First-principles data

Task: estimate the HSE06-D3//r2SCAN+rVV10 result for MgCp2 adsorbed on α-quartz SiO2(0001) with 9.7 geminal silanols per nm² (coverage 0.70 × 10¹⁴ cm⁻², molecular state) (remark: the same calculation in r2SCAN+rVV10 missed its lab check).
Answer: adsorption energy (negative if bound) -0.48 eV